Computed values

We ran DFT-PBEsol on a neutral Ti vacancy (next to 6 N) in Ti2NbCN2 (P3m1) (24-atom cell) and found that its electronic DOS in a window of about ±0.4 eV centered on the Fermi energy is 0.331 states/eV per atom.
When the Mg$_{2}$ZnS$_{3}$ (11-20) surface (P-3m1) (t$_{film}$ = 7.3 Å) is calculated with DFT-PBEsol, the CBM depth below vacuum is 3.70 eV.
We ran DFT (LDA) on the Ta$_{2}$O$_{5}$ (010) surface (Cmmm) (t$_{film}$ = 19.4 Å) and found that its CBM depth below vacuum is 5.05 eV. As measured, Ta2O5 (phase not stated) has an electron affinity of 3.3 eV.
We ran DFT-PBEsol on a substitutional niobium impurity at the tungsten site (NbW) (site 1 of 3) in ordered W$_{0.75}$Mo$_{0.25}$O$_{3}$ (P4) (substitution level 1/6) (remark: doubtful) and found that its calculated largest spacing between adjacent energy levels near the Fermi level is 0.531 eV.
We ran vdW-DF2 on a 2D sheet of ZrGeTe$_{4}$ (Cmc2$_{1}$) (1 ML) and found that its CBM depth below vacuum is 4.16 eV.
When a 2D sheet of SnGeSb$_{4}$Se$_{8}$ is calculated with DFT-r2SCAN (remark: doubtful), the ionisation energy is 5.59 eV.
We ran optB88-vdW on beta-SrSi2 (I41/amd) and found that its electronic DOS in a window of about ±0.2 eV centered on the Fermi energy is 0.298 states/eV per atom.
We ran DFT-PBEsol on a neutral Sb-on-P antisite in Al2PSb (P3m1) (36-atom cell, from the pure elements) and found that its energy of formation is 0.70 eV.
When ordered Mg$_{0.75}$Zn$_{0.25}$O (Pm-3m) is calculated with DFT-PBE, the length of lattice vector a is 4.276 Å.
When the (100) surface of Au3CuSn4 (C2/m) (16.1 Å film) is calculated with PET-OMAD-S (machine-learned potential), the γ$_{surf}$ is 0.96 J/m2.
When Tl$_{2}$AlInSe$_{4}$ (I-42m) is calculated with GW (G0W0 from PBEsol), the calculated band gap E$_{g}$ is 1.15 eV.
When Sc$_{2}$PBrCl$_{2}$ (P4/mmm) is calculated with DFT (LDA) (remark: doubtful), the electronic DOS in a window of about ±0.4 eV centered on the Fermi energy is 0.344 states/eV per atom.
When a neutral O vacancy (site 2 of 3) in Li4SbVO6 (C2) (36-atom cell) is calculated with DFT-PBE, the total magnetic moment per cell is 6.001 Bohr magnetons and the highest spin moment of any atom is 1.841 Bohr magnetons.
When the (010) surface of β-AuSe (C2/m) (3.8 Å film) is calculated with DFT-PBEsol (remark: doubtful), the electron work function is 4.45 eV.
When Fe$_{6}$Co$_{5}$Ni (Cmmm) is calculated with PET-OMat-S (machine-learned potential), the G$_{H}$ is 57.16 GPa, the VRH-averaged elastic modulus E is 154.3 GPa, the isotropic Poisson ratio (VRH) is 0.350, the v$_{L}$ (polycrystal) is 5.464 km/s, the transverse elastic wave velocity in the polycrystal is 2.624 km/s and the θ$_{D}$^el is 389.4 K.
When neutral interstitial aluminum ($\mathrm{Al_{i}}$) in ordered Ga$_{0.5}$Al$_{0.5}$N (P3m1) (biaxially strained by +2% in the (0001) plane, cell of 32 atoms) is calculated with DFT-PBE, the calculated largest spacing between adjacent energy levels near the Fermi level is 1.266 eV and the calculated occupied-unoccupied gap is 0.000 eV.
We ran DFT-PBEsol on the MgSiP$_{2}$ (010) surface (Pna2$_{1}$) (t$_{film}$ = 8.1 Å) and found that its CBM depth below vacuum is 4.06 eV.
When a neutral Ni vacancy in NiSi2 (Fm-3m) (24-atom cell) is calculated with DFT-PBEsol, the electronic DOS in a window of about ±0.4 eV centered on the Fermi energy is 0.287 states/eV per atom.
We ran r2SCAN+D3(BJ) on a neutral Cl vacancy in ZrCl3 (P63/mcm) (24-atom cell) (remark: doubtful: the cells may differ in a second way, such as a distortion that only some of them made, so their differences needn't come from the stated change) and found that its electronic DOS in a window of about ±0.4 eV centered on the Fermi energy is 0.394 states/eV per atom.
When Sc2MgZnAl2O8 (Imm2) is calculated with DFT-PBEsol, the calculated band gap E$_{g}$ is 3.91 eV.
We ran SevenNet-0+D3(BJ) (machine-learned potential) on Na2Sr6BiSbO12 (R-3) and found that its bulk modulus K is 90 GPa.
We ran rev-vdW-DF2 on ZrTi2N3 (Immm) and found that its atomic volume is 10.5 A^3/atom.
We ran DFT (LDA) on a neutral ruthenium vacancy (VRu) in Heusler TiRu$_{2}$Al (Fm-3m) (vs. pure elements, 32 atoms/cell) and found that its energy of formation is 2.37 eV.
We ran DFT-PBEsol on the hexagonal Laves phase YOs$_{2}$ (10-10) surface (t$_{film}$ = 13.6 Å) and found that its γ$_{surf}$ is 2.36 J/m2.